DFT results

CO₂ on clean monoclinic ZrO₂(1̄11), coverage 0.75 per nm², intact by r2SCAN+rVV10 => length of the shortest adsorbate-to-surface C-Zr bond 2.54 Å, length of the shortest adsorbate-to-surface O-Zr bond 2.22 Å, length of the shortest adsorbate-to-surface C-O bond 1.33 Å, largest change in C-O bond length on adsorption 0.109 Å